We ran HSE on Cd2 O4 Sn1 (space group C2/m) and found that its E_f is -1.28 eV atom⁻¹.
We ran MACE-MPA-0 (machine-learned potential) on NbCuAl (space group P63/mmc) and found that its bulk elastic modulus is 150 GPa.
When Al3 Ca1 Sr2 (space group P4/mmm) is calculated with r²SCAN, the density of electronic states g(E) within roughly 0.2 eV on either side of the Fermi level is 0.543 states/eV per atom, the isotropically averaged Drude plasma energy is 4.790 eV, the free-carrier plasma energy in the ab plane is 5.270 eV, the ω_p ∥ c is 3.644 eV, the product of resistivity and electron mean free path, averaged over directions is 15.15 10⁻¹⁶ Ω m² and the ab-plane ρ × λ is 13.65 10⁻¹⁶ Ω m².
We ran GGA-PBEsol on wurtzite MnTe (space group P63mc) (remark: not the ground state) and found that its net magnetization is 2.46 μB/atom.
When Pd3 Pt4 Si1 (space group I4/mmm) (+1.12% [110]/[001] shear strain) is calculated with r2SCAN+SOC, the density of electronic states g(E) within roughly 0.2 eV on either side of the Fermi level is 0.903 states/eV per atom.
We ran r²SCAN on Hf1 Ti1 W1 (space group Imma) (remark: doubtful) and found that its electron-phonon mass enhancement parameter λ is 1.078 and its average distance an electron travels between collisions at 300 K is 1.108 nm.
When Ag1 Cl3 Mg1 (space group P-31m) is calculated with r2SCAN+D4+SOC, the CBM effective mass is 0.48 m0.
When anti-ReO3 Cu3N (uniaxial [111] strain of -1.5%) is calculated with GGA-PBEsol, the strain energy per atom is 0.590 meV atom⁻¹ and the uniaxial stress (tension positive) is -0.732 GPa.
We ran rev-vdW-DF2 on Hf4PbSiAs6 (space group I-42m) and found that its E_f is -0.55 eV atom⁻¹.
When VRu2Si (space group Fm-3m) (at 2.5 GPa) is calculated with LAK (remark: not the ground state), the cell volume per atom is 13.1 A^3/atom.
When CsRbV2N4 (space group F-43m) is calculated with mBJ, the CBM effective mass is 0.32 m0.
When Cu2 Ge1 P2 Si1 Zr2 (space group P-4m2) is calculated with GGA-PBEsol, the cell volume per atom is 15.0 A^3/atom.
When Ca1 Se2 (space group C2/m) is calculated with HSE, the theoretical electronic band gap is 0.99 eV.
We ran GAM on Mg3NBi (space group Pm-3m) (remark: without LO-TO splitting) and found that its highest phonon wavenumber at q = 0 (without LO–TO splitting) is 326 1/cm.
When Rb4 Se1 Te1 (space group P4/mmm) is calculated with HSE, the lowest optical-branch frequency at the BZ center (negative for an imaginary mode) is 45.95 1/cm.
When zinc-blende GaAs (space group F-43m) (uniaxial [111] strain of +3.6%) is calculated with MS2, the strain energy per atom is 12.26 meV atom⁻¹ and the uniaxial stress (tension positive) is 4.693 GPa.